First-principles data

r2SCAN+rVV10 gives Au(001)/matlockite-structured LaOBr(001) (remark: this method failed a lab check: a work of adhesion's change between two substrates) a work of separation (WoS) of 0.430 J/m2, a work of adhesion (capped at twice the metal surface energy) of 0.425 J/m2 and a wetting angle of 134 degrees.
r2SCAN+rVV10 predicts that Pd(111)/Al2O3(100) (β-gallia type) (remark: this method failed a lab check: a work of adhesion's change between two substrates) has a work of separation (WoS) of 0.800 J/m2, a work of adhesion (capped at twice the metal surface energy) of 0.802 J/m2 and a wetting angle of 125 degrees. When Pd on Al2O3 (α) is measured, the work of adhesion is 1 J/m² ((0001) face, liquid metal, in He, sessile drop contact angle).
r2SCAN+rVV10 gives I41/amd Mg2NF(101) on R-3m RbLuSe2(0001) a work of interfacial separation of 0.196 J/m2, a minimum interfacial distance of 2.92 Å and an interface dipole barrier of 0.433 eV.
r2SCAN+rVV10 predicts that RbTbS2(10-14) on an AlF3(11-20) substrate has a work of interfacial separation of 0.612 J/m2, a minimum interfacial distance of 2.35 Å and an interface dipole barrier of -2.44 eV.